1. gaseous CHCl3, name: trichloromethane: ωB97M-V//ωB97X-D3(BJ) (remark: may be wrong, to judge by measurements) adiabatic ionization energy 11.07 eV
2. gaseous HfCl4(C2H4), name: tetrachloro(ethylene)hafnium: r2SCAN-D4//ωB97X-D3(BJ) (remark: not checked against measurements; DFT may falsely share the charge between the ion's pieces) adiabatic ionization energy (the cation is in loosely held pieces) 9.50 eV
3. gaseous AlClI, name: chloroiodoaluminium: B2GP-PLYP-D3(BJ)//ωB97X-D3(BJ) adiabatic ionization energy 7.43 eV
4. gaseous CCl2, name: dichloromethylene: r2SCAN-D4//ωB97X-D3(BJ) adiabatic ionization energy 8.90 eV
5. gaseous hmds, name: bis(trimethylsilyl)aminyl radical: CCSD(T)//ωB97X-D3(BJ) (remark: not checked against measurements) adiabatic ionization energy (the cation is rearranged) 5.62 eV, vertical electron affinity 2.16 eV, anion vertical detachment energy 3.24 eV
6. gaseous PtMe, name: methylplatinum: PBE0-D3(BJ)//ωB97X-D3(BJ) (remark: not checked against measurements; lacks the spin-orbit correction) adiabatic ionization energy 8.80 eV
7. gaseous CH3C(CH2)(CH3)CHO: ωB97M-V//ωB97X-D3(BJ) (remark: not checked against measurements) adiabatic ionization energy (the cation is rearranged) 6.64 eV
8. gaseous Co(SiCl3), name: (trichlorosilyl)cobalt: r2SCAN-D4//ωB97X-D3(BJ) (remark: not checked against measurements; a ground state's spin is unsure) adiabatic ionization energy (the cation is rearranged) 7.85 eV, adiabatic electron affinity 1.74 eV, anion vertical detachment energy 1.99 eV